Task: estimate the optB86b-vdW result for a 4-layer-thick WSe2 film with an AbA/CaC/AbA/BaB layer sequence (sites labeled bottom to top, uppercase for anions and lowercase for cations) (remark: not checked against measurements; sensitive to the choice of valence shells).
Answer: Eb per interface 24.99 meV/Å²